First-principles data

- GaAlNAs (space group P3m1), (11-20) slab, 3.6 Å thick: DFT-PBEsol average nearest-neighbor distance 1.959 Å, height difference between the highest and lowest nuclei in the film 2.905 Å, min. internuclear distance 1.801 Å
- intermetallic Fe2CoNi (space group P4/mmm): DFT-PBE average DOS within approximately ±0.2 eV of the Fermi level 1.197 states/eV per atom, average Fermi velocity 2.748 10⁵ m/s, spin polarization ratio near the Fermi energy 10.77 %, largest atomic spin magnetic moment 2.232 Bohr magnetons
- ordered GeS0.5Te0.5 (space group Cm), neutral V_Ge defect (site 1 of 2), 36-atom simulation cell, with respect to the elemental phases: DFT (LDA) E_form 0.76 eV
- Y2CH2 (space group P-3m1), (11-20) slab, 3.6 Å thick: DFT-PBE IP 2.57 eV
- stishovite (silica): DFT-PBEsol reciprocal of the direction-averaged inverse hole effective mass 1.242 m_0
- KCNS (space group Pbcm), (0 1 0) slab, 9.9 Å thick: DFT-PBE CBM depth below vacuum 1.68 eV
- intermetallic WMoCuAl5 (space group P4/mmm), neutral V_Cu defect, 32-atom simulation cell, with respect to the elemental phases: DFT-PBE E_form 1.35 eV
- Ta2O5 (tantalum pentoxide) (space group Cmmm), (0 1 0) slab, 13.1 Å thick: vdW-DF2 IP 5.69 eV
- Au2PbP2 (gold lead phosphide) (space group Cmcm), neutral Au_Pb defect, simulation box of 30 atoms: DFT-PBEsol mean radial shift ⟨Δr⟩ of the defect's first neighbours (negative if inward) -0.123 Å, largest host-atom relaxation distance 0.230 Å
- ordered Sn0.5Si0.5O2 (space group Cmmm), (0 1 0) slab, 6.4 Å thick: DFT-PBE (remark: doubtful: it includes the strain energy of another functional's geometry) E_surf 0.83 J m⁻²
- ordered MnPS1.5Te1.5 (space group Cm), freestanding sheet, 1-layer-thick film: rev-vdW-DF2 ΔHf -0.10 eV per atom
- CuRh2Se4 (space group I41/amd), neutral Cu-on-Rh antisite, 28-atom cell: DFT-PBEsol average DOS within approximately ±0.4 eV of the Fermi level 0.547 states/eV per atom